Calculated properties

r²SCAN gives tetragonal Ga5Sn4 (space group I4/mmm) a states at Fermi level with spin-orbit coupling of 0.40 per eV per atom.
r²SCAN predicts that cubic TaRuRhIn (space group F-43m) has a states at Fermi level with spin-orbit coupling of 0.53 per eV per atom.
r²SCAN gives orthorhombic MgIr6Al5 (space group Immm) a states at Fermi level with spin-orbit coupling of 0.10 per eV per atom and a cohesive energy with spin-orbit coupling of 5.80 eV/atom.
r²SCAN predicts that trigonal La2AgAuSn2 (space group P3m1) has a states at Fermi level with spin-orbit coupling of 0.09 per eV per atom.
r²SCAN gives orthorhombic Ni5IrCu2 (space group Immm) a states at Fermi level with spin-orbit coupling of 0.96 per eV per atom and a cohesive energy with spin-orbit coupling of 4.59 eV/atom.
r²SCAN predicts that W4Mo5 (space group I4/mmm) has a states at Fermi level with spin-orbit coupling of 0.44 per eV per atom.
r²SCAN predicts that Ni2RhSn (space group C2/m) has a states at Fermi level with spin-orbit coupling of 0.76 per eV per atom.
r²SCAN predicts that monoclinic ordered Mg7Hf0.5Zr0.5 (space group Pm) has a states at Fermi level with spin-orbit coupling of 0.49 per eV per atom and a cohesive energy with spin-orbit coupling of 2.19 eV/atom.